Sr2HfS4 (space group P21/m) was studied in r2SCAN+rVV10, where its calculated direct band gap with SOC equals 2.80 eV. Within r2SCAN+rVV10, monoclinic XeF4 (space group P2_1/c) is found to have a calculated direct band gap with SOC of 3.65 eV. Within r2SCAN+rVV10, monoclinic BaPtCl6 (space group C2/c) is found to have a calculated direct band gap with SOC of 1.98 eV. trigonal Bi2O2S (space group P-3m1) was studied in r2SCAN, where its calculated direct band gap with SOC equals 1.58 eV. Within r2SCAN+rVV10, cubic Cs2BaCdI6 (space group Fm-3m) is found to have a calculated direct band gap with SOC of 2.74 eV. rhombohedral Rb2CdGeI6 (space group R-3) was studied in r2SCAN+rVV10, where its calculated direct band gap with SOC equals 1.63 eV. Within r2SCAN, CaLaNpO6 (space group P-31c) is found to have a calculated direct band gap with SOC of 1.06 eV. Within r2SCAN, La2Cu2O2TeS (space group P4mm) is found to have a calculated direct band gap with SOC of 1.47 eV.